Calculated properties

| compound | case | theory | remark | result |
|---|---|---|---|---|
| bare Ru(0001) | reaction Ru(EtCp)2 → C14H17Ru* + H* (by C-H scission; Ru(EtCp)2 = bis(ethylcyclopentadienyl)ruthenium) at a full inhibitor layer of acetone (bound by acetone → C3H5O* + ½ H2; 4.4 per nm²), 1.57 nm² cell, gas at 10 Pa | transition-state theory on r2SCAN+rVV10 | not checked against measurements; a spectator ligand has slipped on or left its metal; an unconfirmed saddle; assumes that the H is carried off; the inhibitors move aside, over an unknown barrier; with estimated vibrations | log10 of the net rate per site in s⁻¹, ignoring competing reactions (150 °C) -24.7; log10 of the net rate per site in s⁻¹, ignoring competing reactions (250 °C) -20.3; log10 of the net rate per site in s⁻¹, ignoring competing reactions (350 °C) -17.2 |
| bare copper(111) | reaction Hf(NMe2)4 → Hf(NMe2)3* + NMe2* (Hf(NMe2)4 = tetrakis(dimethylamido)hafnium) at a full inhibitor layer of butyltrihydroxysilane (bound by Si(nBu)(OH)3 → SiC4H11O3* + ½ H2; 5.4 per nm²), 1.48 nm² slab cell, gas phase at 10 Pa | transition-state theory on r2SCAN+rVV10 | not checked against measurements; a surface atom is drawn up, over an unknown barrier; from a constrained structure, not a true saddle; its electronic state is in doubt; the final products' energy is unknown; the reference layer relaxed to a lower form; with estimated vibrations | log10 of the net rate per site in s⁻¹, ignoring competing reactions (150 °C) -47.1; log10 of the net rate per site in s⁻¹, ignoring competing reactions (250 °C) -39.1; log10 of the net rate per site in s⁻¹, ignoring competing reactions (350 °C) -33.7 |
| a-SiO₂ slab with 4.1 surface OH per nm² | reaction [C7H5O2]* + MoO2Cl2 → Cl* + [C7H5O2]MoO2Cl at a full inhibitor layer of benzoic acid (bound by PhCOOH + OH* → C7H5O2* + H2O; 3.4 per nm²), simulation cell cross-section 1.45 nm² | optB88-vdW//r2SCAN+rVV10 | not checked against measurements; a higher saddle may lie on the way; from a constrained structure, not a true saddle; one patch of a glass that a learned potential made; the slab has a lower form | transition-state energy (relative to the separated reactants) 0.96 eV; activation barrier (from the adsorbed state) 1.54 eV |
| hydroxylated monoclinic HfO₂(1̄11) surface with 2.3 terminal and 2.3 bridging OH groups per nm² | reaction Ru(tmm)(CO)3 → RuC7H6O3* (in which the surface's O-H bond parts; Ru(tmm)(CO)3 = tricarbonyl(trimethylenemethane)ruthenium) at a full inhibitor layer of (dimethylamino)trimethylsilane (bound by SiMe3(NMe2) + H* → SiC3H9* + C2H7N; 3.1 per nm²), less one molecule per cell,, 1.31 nm² slab cell, gas phase at 10 Pa | transition-state theory on ωB97M-V//r2SCAN+rVV10 | not checked against measurements; the product can fall back, so it assumes a further step that takes 1 s; the reference layer relaxed to a lower form; with estimated vibrations | log10 of the net rate per site in s⁻¹, ignoring competing reactions (150 °C) -9.6; log10 of the net rate per site in s⁻¹, ignoring competing reactions (250 °C) -10.7; log10 of the net rate per site in s⁻¹, ignoring competing reactions (350 °C) -11.4 |
| bare W(110) | reaction Mo(NMe2)4 → C8H23MoN4* + H* (by C-H scission; Mo(NMe2)4 = tetrakis(dimethylamido)molybdenum) at a full inhibitor layer of butanethiol (bound by BuSH → C4H9S* + ½ H2; 6.1 per nm²), 1.48 nm² cell, gas at 10 Pa | transition-state theory on rev-vdW-DF2//r2SCAN+rVV10 | not checked against measurements; from a constrained structure, not a true saddle; with estimated vibrations | Arrhenius activation energy of the reaction from the adsorbed state (250 °C) 7.70 eV; log10 of the rate constant of the reaction from the adsorbed state in s⁻¹ (250 °C) -65.6; log10 of the reaction probability per collision (250 °C) -81.5 |
| bare TiN(100) | tricarbonyl(trimethylenemethane)ruthenium adsorbed on a full inhibitor layer of octylphosphonic acid (bound by OctPO3H2 → PC8H18O3* + ½ H2; 5.0 per nm²), 1.78 nm² cell, gas at 10 Pa | transition-state theory on r2SCAN+rVV10 | not checked against measurements; with estimated vibrations | log10 of the equilibrium fractional coverage by the intact molecule, ignoring reactions (250 °C) -9.6 |
| β-Si3N4(0001) with 6.0 Cl and 6.0 NH per nm² | tricarbonyl(2,3-dimethylbutadiene)ruthenium adsorbed, 1.50 nm² cell | r2SCAN+rVV10 | - | shortest distance from the molecule's O to the surface's Cl 3.17 Å; net Bader charge of the adsorbed molecule -0.01 e |
| amorphous RuO₂ film on Ru(0001) bearing 3.8 OH/nm² (model of the native oxide on Ru) | MoCl5 adsorbed on a full inhibitor layer of 3-hexyne (bound by hexyne → C6H10*; 0.6 per nm²), 1.57 nm² slab cell, gas phase at 10 Pa | transition-state theory on rev-vdW-DF2//r2SCAN+rVV10 | not checked against measurements; its electronic state is in doubt; one patch of a glass that a learned potential made; with estimated vibrations | log10 of the equilibrium fractional coverage by the intact molecule, ignoring reactions (400 °C) -3.4 |
| amorphous TiO2 with 4.1 OH per nm², carrying the product of Ru(acac)2(CO)2 → Ru(acac)2(CO)* + CO | H2 adsorbed, simulation cell cross-section 1.46 nm² | HSE06-D3(BJ)//r2SCAN+rVV10 | not checked against measurements; one patch of a glass that a learned potential made | molecular adsorption energy (negative if bound) -0.10 eV |